Compound & Space group & Theory & Result \\
\hline
rhombohedral Zn$_{3}$Al$_{2}$S$_{6}$ & R3 & r2SCAN + SOC & SOC-induced valence-band spin splitting 7 meV; conduction-band spin splitting 0.00 meV \\
tetragonal Cs$_{2}$TlCaCl$_{5}$ & P4/mmm & r2SCAN+rVV10 & 5p orbital population per Cs atom (occupied states) 6.0; occupied Cs 5p band center relative to the valence band maximum -6.37 eV; 6s orbital population per Tl atom (occupied states) 2.0; occupied Tl 6s band center relative to the valence band maximum -3.30 eV; 6p orbital population per Tl atom (occupied states) 0.6; 3p orbital population per Cl atom (occupied states) 5.7 \\
monoclinic Ni$_{3}$PS & P2$_{1}$/m & r²SCAN & reflectance (λ = 450 nm) 42 %; reflectance (λ = 550 nm) 49 %; reflectance (λ = 633 nm) 53 %; reflectance (λ = 650 nm) 54 % \\
C6H4N6 & P21/c & r2SCAN + SOC & band gap E$_{g}$ including spin-orbit coupling (r2SCAN) 3.09 eV \\
tetragonal In$_{3}$Te$_{2}$Se & I4/mmm & r2SCAN+rVV10 & D(E$_{F}$) 0.47 per eV per atom \\
cubic Cs$_{2}$NaPuF$_{6}$ & Fm-3m & r2SCAN+U & enthalpy of formation -3.45 eV/atom \\
tetragonal La$_{2}$Ni$_{3}$P$_{4}$ & P-4m2 & r²SCAN & atomic volume 16.7 Å³ per atom \\
monoclinic TlMnSbSe$_{3}$ & P2$_{1}$/m & r2SCAN+rVV10 & average Bader volume of Tl 30.1 Å3; average Bader volume of Mn 13.9 Å3; average Bader volume of Sb 23.0 Å3; average Bader volume of Se 33.0 Å3 \\